DFT results

Task: estimate the PBEsol result for Pd diffusion along the Σ7 (321)[-111] symmetric tilt grain boundary in fcc Au (remark: the same calculation in r2SCAN missed its lab check).
Answer: E(substitutional Pd) − E(most stable Pd state there) 0.00 eV, energy difference between the substitutional Pd–vacancy pair on Au sites and the most stable state of Pd there 0.37 eV and relative stability of the Pd interstitial/interstitialcy (energy above the lowest-energy Pd state there) 0.73 eV